Simulation summary

Ru in No. 194, As substituting for Ru at the unstable stacking fault for 1/3[1-100] slip on (0001) | RPBE on r2SCAN geometries (remark: not checked against measurements; the reference site may not be converged) | segregation energy (on the site nearest the fault plane, negative if bound) -0.667 eV
CSi in No. 216, substitutional N on the Si site at the (111) extrinsic stacking fault, q = +1 | HSE06 on r2SCAN geometries (remark: not checked against measurements) | segregation energy (on the site nearest the fault plane, negative if bound, from the side of the polar fault on which the guest's energy is lower) 0.142 eV | segregation energy (on the lowest site near the fault, negative if bound, from the side of the polar fault on which the guest's energy is lower) -0.006 eV
O substituting for one Co atom at a depth of 0.1 Å in Co/Si-terminated CoSi(100), structural relaxation displaces oxygen from the site | BEEF-vdW on rescaled rev-vdW-DF2 geometries (remark: the same calculation in rev-vdW-DF2 missed its lab check on pure metals) | segregation energy (from the like site 4.3 Å deep, negative if this site is favored) -3.24 eV
Cl_Ti in Ti(0001) (site depth 2.2 Å), structural relaxation displaces chlorine from the site | rev-vdW-DF2 (remark: this method missed its lab check on pure metals; magnetic, but relaxed without spin; a whole plane shifted sideways, so it may depend on the slab's size; metastable, as a structure with a displaced host atom lies lower; reference state: a whole plane shifted sideways, so it may depend on the slab's size) | segregation energy (from the like site 4.5 Å deep, negative if this site is favored) -0.08 eV
Si in place of one Al atom in the top plane of the Al-terminated NiAl(100) surface | r2SCAN+rVV10 on rescaled rev-vdW-DF2 geometries (remark: the same calculation in rev-vdW-DF2 missed its lab check on pure metals) | segregation energy (from the like site 5.7 Å deep, negative if this site is favored) -0.01 eV
CdTe in F-43m, Li on Cd's site at the intrinsic stacking fault on (111), charge -1 | HSE06 on r2SCAN geometries (remark: not checked against measurements) | segregation energy (on the site nearest the fault plane, negative if bound, from the side of the polar fault on which the guest's energy is lower) 0.015 eV | segregation energy (on the lowest site near the fault, negative if bound, from the side of the polar fault on which the guest's energy is lower) 0.003 eV
OZn in No. 186, magnesium replacing zinc at the prismatic stacking fault on the (11-20) plane, shift vector 1/2[1-101], supercell charge 0 | HSE06 on r2SCAN geometries (remark: not checked against measurements) | segregation energy (on the site nearest the fault plane, negative if bound) 0.037 eV | segregation energy (on the lowest site near the fault, negative if bound) -0.015 eV
AlRh in No. 221, Mn substituting for Rh at the (110) antiphase boundary, R = 1/2[1-11], after in-plane sliding away from the ideal structure | RPBE on r2SCAN geometries (remark: not checked against measurements; this method finds another magnetic state) | segregation energy (on the site nearest the fault plane, negative if bound) -0.342 eV
Ni-terminated δ-Ni2Si(100) with Ge substituted for one Si atom 3.1 Å below the surface, cell edges b₀ < a₀ < c₀ | r2SCAN+rVV10 on rescaled rev-vdW-DF2 geometries (remark: the same calculation in rev-vdW-DF2 missed its lab check on pure metals) | segregation energy (from the like site 3.5 Å deep, negative if this site is favored) 0.00 eV
Br in place of one Si atom 1.4 Å below the Si-terminated MnP-type RhSi(011) surface, axes b < a < c | BEEF-vdW on rescaled rev-vdW-DF2 geometries (remark: the same calculation in rev-vdW-DF2 missed its lab check on pure metals; metastable, as the impurity lies over 1 eV lower away from the site; reference state: a whole plane shifted sideways, so it may depend on the slab's size) | segregation energy (from the like site 4.2 Å deep, negative if this site is favored) -0.26 eV
InN in No. 186, interstitially incorporated helium at the (10-10)-plane IDB* between inversion domains, q = 0 | PBEsol on r2SCAN geometries (remark: not checked against measurements) | segregation energy (on the lowest site in the fault, negative if bound) -0.246 eV
GaN in No. 186, Na_i at the (0001) ESF, q = +1 | r2SCAN (remark: not checked against measurements) | segregation energy (on the lowest site in or beside the fault, negative if bound, from the side of the polar fault on which the guest's energy is lower) 0.291 eV
Rh in No. 225, substitutional Ru solute on the Rh site at a coherent (111) twin boundary | RPBE on r2SCAN geometries (remark: not checked against measurements) | segregation energy (on the site nearest the fault plane, negative if bound) -0.027 eV
Cu in No. 225, substitutional As solute on the Cu site at a coherent (111) twin boundary | RPBE on r2SCAN geometries (remark: not checked against measurements) | segregation energy (on the site nearest the fault plane, negative if bound) -0.061 eV
BN in No. 216, substitutional Sb solute on the B site at a coherent (111) twin boundary, rotational twin, defect charge q = 0 | HSE06 on r2SCAN geometries (remark: not checked against measurements) | segregation energy (on the site nearest the fault plane, negative if bound) -0.051 eV | segregation energy (on the lowest site near the fault, negative if bound) -0.421 eV
AsGa in No. 216, substitutional Y solute on the Ga site at a coherent (111) twin boundary, rotational twin, defect charge q = 0 | PBEsol on rescaled r2SCAN geometries (VASP) (remark: not checked against measurements) | segregation energy (on the site nearest the fault plane, negative if bound) -0.080 eV | segregation energy (on the lowest site near the fault, negative if bound) -0.112 eV
one Mg-for-Si substitution 1.5 Å deep in IrSi(011) with Si termination, cell edges b₀ < a₀ < c₀ | RPBE on rescaled rev-vdW-DF2 geometries (remark: the same calculation in rev-vdW-DF2 missed its lab check on pure metals; reference state: a whole plane shifted sideways, so it may depend on the slab's size) | segregation energy (from the like site 4.5 Å deep, negative if this site is favored) 0.10 eV
Al in No. 225, substitutional Te on the Al site at the (111) intrinsic stacking fault | r2SCAN (VASP) (remark: not checked against measurements) | segregation energy (on the site nearest the fault plane, negative if bound) -0.162 eV
B in place of one Nb atom 1.2 Å below the Si-terminated NbSi2(10-12) surface, B relaxes off the site | r2SCAN+rVV10 on rescaled rev-vdW-DF2 geometries (remark: the same calculation in rev-vdW-DF2 missed its lab check on pure metals; metastable, as the impurity lies lower away from the site; reference state: metastable, as the impurity lies lower away from the site) | segregation energy (from the like site 4.1 Å deep, negative if this site is favored) -1.67 eV
AlN in No. 186, Tl substituting for Al at an IDB*-type inversion domain boundary on (10-10), q = 0 | HSE06 on r2SCAN geometries (remark: not checked against measurements) | segregation energy (on the site nearest the fault plane, negative if bound) 0.100 eV | segregation energy (on the lowest site near the fault, negative if bound) -0.009 eV
CdS in P63mc, Fe on Cd's site at the I2 stacking fault on (0001), charge +1 | PBEsol on r2SCAN geometries (remark: not checked against measurements) | segregation energy (on the site nearest the fault plane, negative if bound, from the side of the polar fault on which the guest's energy is lower) 0.040 eV | segregation energy (on the lowest site near the fault, negative if bound, from the side of the polar fault on which the guest's energy is lower) 0.013 eV
Si2Ti in No. 70, Ti-site Cr at a (001) planar stacking fault (SF), 1/4[110] translation, with b the shortest axis and c the longest | RPBE on r2SCAN geometries (remark: not checked against measurements) | segregation energy (on the site nearest the fault plane, negative if bound) -0.035 eV | segregation energy (on the lowest site near the fault, negative if bound) -0.054 eV
Al3Sc in Pm-3m, Zr on Al's site at the superlattice intrinsic stacking fault on (111), with a shift of 1/3[-1-12] | r2SCAN (remark: not checked against measurements) | segregation energy (on the site nearest the fault plane, negative if bound) -0.152 eV | segregation energy (on the lowest site near the fault, negative if bound) -0.236 eV | change in the fault energy per 1% of sites (estimated for a dilute random solution) -20.0 mJ/m²
Mo in No. 229, B interstitial at the (112) CTB | PBEsol on r2SCAN geometries (remark: not checked against measurements; may not be converged with the cell's size) | segregation energy (on the lowest site in the fault, negative if bound) -1.300 eV